- MnTi2S6 (P-3m1): r2SCAN+rVV10 formation energy per atom -1.28 eV atom⁻¹
- MgGa10O16 (R3m): DFT-r2SCAN formation energy per atom -2.14 eV atom⁻¹
- Ta$_{4}$Fe$_{4}$Si$_{7}$ (I4/mmm): DFT-r2SCAN formation energy per atom -0.47 eV atom⁻¹
- KNaTiO$_{3}$ (C2/c): r2SCAN+rVV10 formation energy per atom -2.71 eV atom⁻¹
- Sc4GeS3 (I4/mmm): DFT-r2SCAN formation energy per atom -1.86 eV atom⁻¹
- La$_{2}$MgGeO$_{6}$ (P2$_{1}$/c): DFT-HSE06 formation energy per atom -2.95 eV atom⁻¹
- AlGe (P2$_{1}$/c): DFT-r2SCAN formation energy per atom 0.04 eV atom⁻¹
- Cu2ZnSiSe4 (I-42m): r2SCAN+rVV10 formation energy per atom -0.47 eV atom⁻¹
- Ba$_{3}$Ta$_{2}$O$_{7}$ (I4/mmm): DFT-r2SCAN formation energy per atom -3.10 eV atom⁻¹
- Y$_{2}$TiNi$_{3}$ (R$\bar{3}$m): DFT-r2SCAN formation energy per atom -0.28 eV atom⁻¹
- Al$_{4}$Cr$_{2}$O$_{9}$ (P$\bar{3}$c1): r2SCAN+U formation energy per atom -3.04 eV atom⁻¹
- Mg$_{4}$Co$_{3}$Al$_{2}$Sn$_{3}$O$_{16}$ (Cm): r2SCAN+U formation energy per atom -2.26 eV atom⁻¹
- Ag$_{5}$Cr$_{2}$F$_{12}$ (C2/m): DFT-r2SCAN formation energy per atom -1.99 eV atom⁻¹
- CaV$_{13}$O$_{18}$ (P1): r2SCAN+U formation energy per atom -2.44 eV atom⁻¹
- Th$_{4}$Ni$_{2}$C$_{5}$ (Pmmm): DFT-r2SCAN formation energy per atom -0.38 eV atom⁻¹
- MgTi$_{5}$N$_{6}$ (C2/m): DFT-r2SCAN formation energy per atom -1.83 eV atom⁻¹